First-principles data

| Formula | Case | Theory | Remark | Molecular Bader charge [e] | Guest molecule bond length [angstrom] | Maximum atomic displacement of the glass [angstrom] | Glass strain energy [eV] |
|---|---|---|---|---|---|---|---|
| amorphous Si₅₂N₅₆H₁₆ (a model of Si-rich SiN:H at 13 at.% H concentration) | one H2 molecule, most favorable site in one cell, center to nearest glass atom 2.24 Å before insertion, shortest contact after insertion 2.16 Å for H–H, no thermal motion | r2SCAN+rVV10 | the glass is a bond-switching model | -0.01 | 0.748 | 0.06 | 0.00 |